- Pb at the Σ9 symmetric tilt grain boundary with [1-10] tilt axis and (221) habit plane in fcc Cu, one solute atom per 0.77 nm²: r2SCAN meta-GGA (remark: only its sign was checked against measurements) ΔW<sub>sep</sub> per solute atom (Rice-Wang), as-cleaved solute site, negative for embrittlement -1.79 eV, change in work of separation per area, solute retained at the site exposed by cleavage -0.37 J/m²
- Al-site Cl at the symmetric tilt grain boundary with (101) boundary plane and [010] tilt axis in θ-CuAl2, area per solute atom of 0.92 nm²: DFT (PBEsol) (remark: not checked against measurements; a lower structure of the clean boundary exists) ΔW<sub>sep</sub> per solute atom (Rice-Wang), solute at the most stable site of either fracture surface, negative for embrittlement -1.62 eV
- Al substituting for Si at the Σ11 (113)[1-10] symmetric tilt grain boundary in fluorite CoSi2, one solute atom per 0.94 nm²: RPBE (remark: not checked against measurements; the fracture surfaces are metastable) ΔW<sub>sep</sub> per solute atom (Rice-Wang), as-cleaved solute site, negative for embrittlement 0.40 eV
- Mo at a Σ = 5 (001) twist boundary in fcc Rh, one solute atom per 0.72 nm²: r2SCAN meta-GGA (remark: only its sign was checked against measurements) ΔW<sub>sep</sub> per solute atom (Rice-Wang), solute at the most stable site of either fracture surface, negative for embrittlement -0.21 eV, ΔW<sub>sep</sub> (solute at its lowest-energy fracture-surface site) -0.05 J/m²
- N interstitial at the Σ3 (111)[1-10] symmetric tilt grain boundary in CsCl-type RhAl, one solute atom per 0.61 nm²: DFT (PBEsol) (remark: not checked against measurements; the fracture surfaces are metastable) ΔW<sub>sep</sub> per solute atom (Rice-Wang), solute at the most stable site of either fracture surface, negative for embrittlement -1.46 eV
- Mn at the coincidence interface of Ru(0001) with Si-terminated 3C-SiC(111), one solute atom per 0.76 nm², matched at 4:3 surface cells, rotated by 30°, SiC strained by 1.4% and 1.4%: r2SCAN meta-GGA (remark: this method missed its lab check; an idealized interface, with no sites tried inside the SiC) Rice-Wang change in cleavage work per impurity atom (negative when embrittling), impurity left on the Ru side of the cleaved interface -0.14 eV, ΔW<sub>sep</sub> per unit area, solute staying with the Ru slab on separation -0.03 J/m²
- C at the coherent interface of Ir(111) with Ru(0001), one solute atom per 0.77 nm², matched at 1:1 surface cells, rotated by 0°, Ru strained by 0.5% and 0.5%: r2SCAN meta-GGA (remark: this method missed its lab check; an idealized interface, with no sites tried inside the Ru; the conductor would break within itself first) Rice-Wang change in cleavage work per impurity atom (negative when embrittling), impurity left on the Ru side of the cleaved interface -2.25 eV, ΔW<sub>sep</sub> per unit area, solute staying with the Ru slab on separation -0.47 J/m²
- Mo at the (10-13)[1-210] symmetric tilt grain boundary in hcp Ru, one solute atom per 0.67 nm²: DFT (PBEsol) (remark: only its sign in r2SCAN was checked against measurements) ΔW<sub>sep</sub> per solute atom (Rice-Wang), solute at the most stable site of either fracture surface, negative for embrittlement 0.03 eV
- Si substituting for Al at the Σ7 (321)[-111] symmetric tilt grain boundary in CsCl-type NiAl, one solute atom per 0.92 nm²: DFT (PBEsol) (remark: not checked against measurements) ΔW<sub>sep</sub> per solute atom (Rice-Wang), solute at the most stable site of either fracture surface, negative for embrittlement 0.10 eV
- W at the Rh(111)/3C-SiC(111) coincidence interface with Si-terminated SiC, one solute atom per 0.75 nm², matched at 4:3 surface cells, rotated by 30°, SiC strained by 0.7% and 0.7%: DFT (PBEsol) (remark: the same calculation in r2SCAN missed its lab check; an idealized interface, with no sites tried inside the SiC; the conductor would break within itself first; includes a transfer of charge that parted faces wouldn't have) change in Griffith work of interfacial separation per solute atom (Rice-Wang, negative if embrittling), solute on the SiC fracture surface 3.63 eV
- Ru at the Σ17 (530)[001] symmetric tilt grain boundary in bcc Mo, one solute atom per 0.87 nm²: r2SCAN meta-GGA (remark: only its sign was checked against measurements) ΔW<sub>sep</sub> per solute atom (Rice-Wang), solute at the most stable site of either fracture surface, negative for embrittlement 0.15 eV, ΔW<sub>sep</sub> (solute at its lowest-energy fracture-surface site) 0.03 J/m²
- Cu at the Σ9 symmetric tilt grain boundary with [1-10] tilt axis and (221) habit plane in fcc Ir, one solute atom per 0.89 nm²: RPBE (remark: only its sign in r2SCAN was checked against measurements) ΔW<sub>sep</sub> per solute atom (Rice-Wang), solute at the most stable site of either fracture surface, negative for embrittlement -0.60 eV
- interstitial F at the coincidence interface of tetragonal MoSi2(110) with Ta-terminated WC-type TaN(0001), one solute atom per 0.71 nm², matched at 4:9 surface cells, rotated by 0.1°, TaN strained by 2.8% and 2.5%: r2SCAN meta-GGA (remark: this method missed its lab check; an idealized interface, with no sites tried inside the TaN; the host has moments that may be an artifact; the conductor would break within itself first) change in Griffith work of interfacial separation per solute atom (Rice-Wang, negative if embrittling), solute on the TaN fracture surface -3.63 eV, ΔW<sub>sep</sub> (solute on the TaN fracture surface) -0.82 J/m²
- C at the Rh(111)/TaN(0001) coincidence interface with Ta-terminated WC-type TaN, one solute atom per 1.00 nm², matched at 16:13 surface cells, rotated by 13.9°, TaN strained by 1.5% and 1.5%: r2SCAN meta-GGA (remark: this method missed its lab check; an idealized interface, with no sites tried inside the TaN; the host has moments that may be an artifact; the conductor would break within itself first) Rice-Wang change in cleavage work per impurity atom (negative when embrittling), impurity left on the Rh side of the cleaved interface 0.00 eV, ΔW<sub>sep</sub> per unit area, solute staying with the Rh slab on separation 0.00 J/m²
- Cl substituting for Si at the (131) twin boundary in C54 TiSi2, one solute atom per 0.73 nm², with a the shortest axis and c the longest: DFT (PBEsol) (remark: not checked against measurements) ΔW<sub>sep</sub> per solute atom (Rice-Wang), as-cleaved solute site, negative for embrittlement -2.35 eV
- S substituting for Ni at the coincidence interface of Si-terminated NiSi2(111) with Ti-terminated TiN(111), one solute atom per 0.88 nm², matched at 7:12 surface cells, rotated by 10.9°, TiN strained by -2.8% and -2.8%: RPBE (remark: the same calculation in r2SCAN missed its lab check; an idealized interface, with no sites tried inside the TiN; the conductor would break within itself first) change in Griffith work of interfacial separation per solute atom (Rice-Wang, negative if embrittling), solute on the TiN fracture surface -2.83 eV
- Cl substituting for Ti at the coincidence interface of C54 TiSi2(001) with Ti-terminated TiN(111), one solute atom per 1.38 nm², matched at 7:19 surface cells, rotated by 4.2°, TiN strained by -3.1% and -3.6%, with a the shortest axis and c the longest: r2SCAN meta-GGA (remark: this method missed its lab check; an idealized interface, with no sites tried inside the TiN; the host has moments that may be an artifact; the interface was relaxed in a higher electronic state; the conductor would break within itself first) change in Griffith work of interfacial separation per solute atom (Rice-Wang, negative if embrittling), solute on the TiN fracture surface -3.94 eV, ΔW<sub>sep</sub> (solute on the TiN fracture surface) -0.46 J/m²
- interfacial P at coincident Rh(111)/w-AlN(000-1) (N-terminated), one solute atom per 0.75 nm², matched at 4:3 surface cells, rotated by 30°, AlN strained by -0.1% and -0.1%: DFT (PBEsol) (remark: the same calculation in r2SCAN missed its lab check; an idealized interface, with no sites tried inside the AlN) Rice-Wang change in cleavage work per impurity atom (negative when embrittling), impurity left on the Rh side of the cleaved interface -0.33 eV
- O at the Cu(111)/TaN(0001) coincidence interface with N-terminated WC-type TaN, one solute atom per 0.66 nm², matched at 4:3 surface cells, rotated by 30°, TaN strained by -0.6% and -0.6%: DFT (PBEsol) (remark: the same calculation in r2SCAN missed its lab check; an idealized interface, with no sites tried inside the TaN; the fracture surfaces are metastable) Rice-Wang change in cleavage work per impurity atom (negative when embrittling), impurity left on the Cu side of the cleaved interface -1.81 eV
- oxygen segregated at the Mo(001)∥TiN(001) coincidence interface, one solute atom per 0.79 nm², matched at 8:9 surface cells, rotated by 45°, TiN strained by -0.7% and -0.7%: RPBE (remark: the same calculation in r2SCAN missed its lab check; an idealized interface, with no sites tried inside the TiN) change in Griffith work of interfacial separation per solute atom (Rice-Wang, negative if embrittling), solute on the TiN fracture surface -0.20 eV
- interstitial C at the coincidence interface of B20 CoSi(001) with Ru(0001), one solute atom per 0.96 nm², matched at 5:15 surface cells, rotated by 11.6°, Ru strained by 2.5% and -1.4%: r2SCAN meta-GGA (remark: this method missed its lab check; an idealized interface, with no sites tried inside the Ru; the host has moments that may be an artifact; the interface was relaxed in a higher electronic state; the conductor would break within itself first) change in Griffith work of interfacial separation per solute atom (Rice-Wang, negative if embrittling), solute on the CoSi fracture surface 0.60 eV, ΔW<sub>sep</sub> (solute on the CoSi fracture surface) 0.10 J/m²
- S replacing Ni at the coincidence heterointerface of NiAl(110) and the Ta-terminated (0001) face of WC-prototype TaN, one solute atom per 1.51 nm², matched at 13:20 surface cells, rotated by 16.1°, TaN strained by 1.5% and -0.6%: RPBE (remark: the same calculation in r2SCAN missed its lab check; an idealized interface, with no sites tried inside the TaN; the conductor would break within itself first) change in Griffith work of interfacial separation per solute atom (Rice-Wang, negative if embrittling), solute on the TaN fracture surface -3.15 eV
- interstitial O at the coincidence interface of Si-terminated CoSi2(111) with Ti(0001), one solute atom per 0.86 nm², matched at 7:12 surface cells, rotated by 10.9°, Ti strained by -2.2% and -2.2%: DFT (PBEsol) (remark: the same calculation in r2SCAN missed its lab check; an idealized interface, with no sites tried inside the Ti; the partner has distorted; the fracture surfaces are metastable; the interface was relaxed in a higher electronic state; the conductor would break within itself first) change in Griffith work of interfacial separation per solute atom (Rice-Wang, negative if embrittling), solute on the CoSi<sub>2</sub> fracture surface 3.27 eV
- interstitial N at the coincidence interface of C54 TiSi2(001) with two sheets of graphene, one solute atom per 0.59 nm², matched at 1:4 surface cells, rotated by 0.1°, graphene strained by -2.8% and -3.4%, with a the shortest axis and c the longest: RPBE+D4 (remark: the same calculation in r2SCAN missed its lab check; an idealized interface, with no sites tried inside the graphene) change in Griffith work of interfacial separation per solute atom (Rice-Wang, negative if embrittling), solute on the TiSi<sub>2</sub> fracture surface -0.48 eV
- P on the W site at the (112)[1-10] symmetric tilt grain boundary in C11b WSi<sub>2</sub>, one solute atom per 0.82 nm²: r2SCAN meta-GGA (remark: not checked against measurements) ΔW<sub>sep</sub> per solute atom (Rice-Wang), solute at the most stable site of either fracture surface, negative for embrittlement -2.07 eV, ΔW<sub>sep</sub> (solute at its lowest-energy fracture-surface site) -0.40 J/m², fracture-surface segregation energy, lowest over the sites of both surfaces, relative to substitutional solute in bulk WSi<sub>2</sub> (negative = attractive) -4.64 eV
- interstitial N at the coincidence interface of NiAl(110) with two sheets of graphene, one solute atom per 1.04 nm², matched at 9:20 surface cells, rotated by 30°, graphene strained by 0.8% and -1.2%: rev-vdW-DF2 (remark: the same calculation in r2SCAN missed its lab check; an idealized interface, with no sites tried inside the graphene) Rice-Wang strengthening energy per solute atom (negative if embrittling) with the solute on the graphene fracture surface 4.62 eV
- interfacial Re in the Mo(110)/Si<sub>3</sub>N<sub>4</sub>(0001) coincidence interface (beta polymorph of Si<sub>3</sub>N<sub>4</sub>), one solute atom per 1.05 nm², matched at 15:2 surface cells, rotated by 19.5°, Si3N4 strained by 3.6% and 1.5%: r2SCAN meta-GGA (remark: this method missed its lab check; an idealized interface, with no sites tried inside the Si3N4; the fracture surfaces are metastable; may not be fully relaxed) Rice-Wang change in cleavage work per impurity atom (negative when embrittling), impurity left on the Mo side of the cleaved interface 0.43 eV, ΔW<sub>sep</sub> per unit area, solute staying with the Mo slab on separation 0.07 J/m²
- interstitial C at the coincidence interface of C54 TiSi2(001) with Ta-terminated WC-type TaN(0001), one solute atom per 1.38 nm², matched at 7:19 surface cells, rotated by 4.2°, TaN strained by -1.2% and -1.8%, with a the shortest axis and c the longest: RPBE (remark: the same calculation in r2SCAN missed its lab check; an idealized interface, with no sites tried inside the TaN; the conductor would break within itself first) change in Griffith work of interfacial separation per solute atom (Rice-Wang, negative if embrittling), solute on the TiSi<sub>2</sub> fracture surface -0.26 eV
- interfacial Sn in the Mo(110)/Al<sub>2</sub>O<sub>3</sub>(0001) coincidence interface (alpha polymorph of Al<sub>2</sub>O<sub>3</sub>, Al-terminated), one solute atom per 0.77 nm², matched at 11:4 surface cells, rotated by 7.1°, Al2O3 strained by 2.4% and -3.9%: RPBE (remark: the same calculation in r2SCAN missed its lab check; an idealized interface, with no sites tried inside the Al2O3; the cell's two interfaces act on each other across the thin layer) Rice-Wang change in cleavage work per impurity atom (negative when embrittling), impurity left on the Mo side of the cleaved interface -1.80 eV
- N at the coherent Rh(111)/Ru(0001) interface, one solute atom per 0.75 nm², matched at 1:1 surface cells, rotated by 0°, Ru strained by -0.6% and -0.6%: RPBE (remark: the same calculation in r2SCAN missed its lab check; an idealized interface, with no sites tried inside the Ru; the conductor would break within itself first) Rice-Wang change in cleavage work per impurity atom (negative when embrittling), impurity left on the Rh side of the cleaved interface -2.04 eV
- interstitial H at the coincidence interface of CoAl(110) with Si-terminated 3C-SiC(111), one solute atom per 0.90 nm², matched at 8:11 surface cells, rotated by 12.4°, SiC strained by 3.1% and -3.3%: RPBE (remark: the same calculation in r2SCAN missed its lab check; an idealized interface, with no sites tried inside the SiC; the host has moments that may be an artifact; the interface was relaxed in a higher electronic state; includes a transfer of charge that parted faces wouldn't have) change in Griffith work of interfacial separation per solute atom (Rice-Wang, negative if embrittling), solute on the SiC fracture surface -1.46 eV
- interstitial oxygen at the commensurate Ti(0001)/RuAl(110) interface, one solute atom per 1.26 nm², matched at 10:18 surface cells, rotated by 5.3°, Ti strained by -2.2% and -4.2%: r2SCAN meta-GGA (remark: this method missed its lab check; an idealized interface, with no sites tried inside the Ti; a lower, rearranged form isn't counted; the conductor would break within itself first) change in Griffith work of interfacial separation per solute atom (Rice-Wang, negative if embrittling), solute on the RuAl fracture surface 1.25 eV, ΔW<sub>sep</sub> (solute on the RuAl fracture surface) 0.16 J/m²